Calculated properties

We ran r²SCAN on r²SCAN+rVV10 geometries on a surface Ir atom (bonded to 9 Ir, and to Br of the adsorbate; 0.1 Å above the adsorbate-free surface's top heavy atom) beside intact adsorbed HBr on bare Ir(111) slab (adsorbate coverage of 0.98 per nm²) (remark: at best metastable, as a reacted form is lower) and found that its ground-state Bader charge of Ir is -0.01 e and its atoms-in-molecules (AIM) charge on Ir with the core vacancy present and its charge counted is -0.16 e.